Calculated properties

At the rev-vdW-DF2 level, the reaction CH3* → CH2* + H* on Si/Ti-terminated Ti5Si3(0001) (remark: this method missed its lab check; the program warned about an electronic state) shows a transition-state energy relative to the adsorbed reactant of 1.09 eV.
At the RPBE on rescaled r2SCAN geometries level, a freestanding 0.68 nm (100) film of cubic hafnium nitride [No. 225] (conduction along [001] at 300 K, 3 atomic planes thick) (remark: not checked against measurements) shows a ballistic electrical conductance per unit width with a rigid -0.2 eV shift of the Fermi level of 6.14 G₀/nm, a ballistic electrical conductance per unit width with a rigid -0.1 eV shift of the Fermi level of 6.67 G₀/nm, a ballistic electrical conductance per unit width with a rigid +0.1 eV shift of the Fermi level of 8.50 G₀/nm and a ballistic electrical conductance per unit width with a rigid +0.2 eV shift of the Fermi level of 8.50 G₀/nm.
According to rev-vdW-DF2, RuCl₂(CO)₃* → RuCl₂(CO)₂* + CO* on Al-terminated RuAl(100) with 14.9 preadsorbed Al atoms/nm² (cell cross-section 1.07 nm^2) (remark: this method missed its lab check on clean surfaces' barriers; the layer is metastable; only an estimate, as no saddle converged; further bonds break past the saddle) has an E<sub>TS</sub> − E(gas-phase reactant) of -3.55 eV and a TS energy shift, covered minus clean surface, gas-referenced of 0.18 eV.
At the r2SCAN+rVV10 level, the ligand transfer F* + Al(NMe2)3 → NMe2* + AlF(NMe2)2, which hands NMe2 to a top Li atom (originally bonded to 5 F) on LiF (100) surface (lateral cell area of 1.18 nm²) (remark: not checked against measurements; a surface atom is also pulled from its site) shows a reaction energy from the separated reactants to the adsorbed products, before desorption of 0.70 eV.
At the r2SCAN ΔSCF on r2SCAN+rVV10 geometries level, an O atom (bonded to C and Ge, and to Cu of the surface; O-C 1.42 Å, O-Ge 2.03 Å, O-surface Cu 1.99 Å; one of 2 alike) of intact adsorbed Ge(OMe)4 on bare Cu(111) surface (areal coverage of 1.14 per square nanometer) (remark: its lab check passed, but had no case like this; at best metastable, as a reacted form is lower) shows an O 1s BE (vs. E<sub>F</sub>, one-point calibration to experiment) of 530.34 eV.
At the RPBE on r2SCAN geometries level, Ag diffusing by the vacancy mechanism in cubic purple plague [No. 225] (on the Al sublattice, in a pair with one Al vacancy) (remark: not checked against measurements; activation energies built on it missed their lab check) shows an activation energy for migration in three dimensions of 0.87 eV and a highest saddle-point energy for solute jumps, relative to the most stable solute–vacancy pair of 0.66 eV.
According to HSE06, a near-interface O_i at the GaN(0001)/Al<sub>2</sub>O<sub>3</sub> interface (depth 5.1 Å in a-Al<sub>2</sub>O<sub>3</sub> from interface 2 (N-face GaN (000-1) against Al<sub>2</sub>O<sub>3</sub>), coordinated by 2 Al and 1 O at q = 0, by 3 Al at q = -2) (remark: one site in one model; shallow levels aren't counted) has a most stable defect charge state with the Fermi energy at the valence-band maximum of GaN of 0.00 e and an equilibrium charge state with E<sub>F</sub> at the conduction band edge of GaN of -2 e.
At the RPBE level, Mo diffusion along the Σ7 (21-30)[0001] symmetric tilt grain boundary in hcp Ru (remark: the same calculation in r2SCAN missed its lab check) shows an E<sub>segr</sub> vs the solute in its ground-state site in bulk Ru (<0 = bound) of -0.36 eV.
At the LAK on r2SCAN geometries level, an H atom (of a hydroxyl; nearest O at 1.002 and 1.67 Å; its O has Zn at 2.09 Å (which has 5 O), In at 2.13 Å (5 O), In at 2.49 Å (5 O)) at interstitial H (charge -1; as a hydroxyl; nearest metals Zn at 2.3 Å, Zn at 2.4 Å, In at 2.5 Å, Zn at 2.7 Å and Ga at 2.8 Å) in amorphous In-Ga-Zn oxide (In:Ga:Zn = 5:1:3) (remark: such values missed their lab check, which had only other elements; a learned potential made the glass; the structure isn't a minimum in HSE06; it may ionize in a larger cell; metals trap two of the electrons, and in HSE06 such forms are almost never as stable as charge +1; includes a lasting rearrangement of the glass) shows a ²H C_Q of 0.184 MHz and an electric field gradient asymmetry parameter of 0.10.
At the r2SCAN on HSE06 geometries level, a Ni atom occupying an Y lattice site in cubic yttrium oxide [No. 206] (charge 0, spin 1/2, on the Y site with 6 O at a mean 2.28 Å, about Ci symmetry, nucleus: Ni with 4 O at 2.00 Å, part of the defect and with the most spin) (remark: transition-metal guests' couplings missed their lab check; much of the isotropic part may be the PAW potential's error; the orbital term is left out, and may be large) shows a Fermi contact term for ⁶¹Ni of 4.95 MHz.
At the PBEsol level, polar orthorhombic HfO<sub>2</sub> (space group Pca2_1) with 3.12% of the cations replaced by Ca and 6.25% by Nb (zero stress, one Hf<sub>29</sub>Nb<sub>2</sub>CaO<sub>64</sub> SQS supercell, best unconstrained minimum-energy path found for switching 32 f.u.) (remark: not checked against measurements) shows a polarization reversal barrier of 55.6 meV per formula unit.
According to PBEsol, the band of the bend of CH bonded to two C and Ir (mixed with the twist of CH2 bonded to two C; the 3rd highest in wavenumber of 8 such; one mode per cell) at the reacting site after the step O-H* + Ir(EtCp)(cod) → O-Ir(cod)* + EtCpH (cod = 1,5-cyclooctadiene) on α-cristobalite SiO<sub>2</sub>(101) with a single-silanol density of 4.9 nm⁻² (lateral cell size 1.6 nm²) (remark: not checked against measurements; another conformer than in r2SCAN+rVV10; the product may have lower forms) has an IR band intensity per simulation cell (electric field along the surface normal) of 0.8 km/mol.